{"formula": "Sn3TiO8", "sg": "R-3", "xc": "PBE", "density [g/cm³]": 6.651, "nearest-neighbor distance averaged over all atoms [Å]": 2.035, "a [Å]": 7.178, "cell parameter along the c axis [Å]": 8.930, "avg. distance from Sn to its 6 NNs [Å]": 2.111, "avg. distance from Ti to its 6 NNs [Å]": 2.006}
{"formula": "RhFeSi", "sg": "P-62m", "xc": "PBEsol", "density [g/cm³]": 8.000, "nearest-neighbor distance averaged over all atoms [Å]": 2.396, "a [Å]": 6.244, "cell parameter along the c axis [Å]": 3.446, "avg. distance from Si to its 9 NNs [Å]": 2.467}
{"formula": "RuNi3Si8", "sg": "Pm-3m", "xc": "PBE", "density [g/cm³]": 5.026, "nearest-neighbor distance averaged over all atoms [Å]": 2.370, "a [Å]": 5.494, "avg. distance from Ni to its 8 NNs [Å]": 2.365, "avg. distance from Ru to its 8 NNs [Å]": 2.421}
{"formula": "Na2Cd3Se4", "sg": "P-43m", "xc": "PBEsol", "density [g/cm³]": 4.646, "nearest-neighbor distance averaged over all atoms [Å]": 2.706, "a [Å]": 6.299, "avg. distance from Se to its 5 NNs [Å]": 2.720}